First-principles data

| crystal | symmetry | system | functional | magnetic moment [μB/atom] |
|---|---|---|---|---|
| Ni2 Pt7 | - | slab cut parallel to the (11-20) plane, film thickness ~7 Å, {211}-oriented with respect to the parent cubic axes, Ir in place of the outermost Pt | DFT (r2SCAN) | 0.43 |
| rhombohedral F6 Ge1 K2 Mn1 | R-3 | - | DFT (PBEsol) | 0.50 |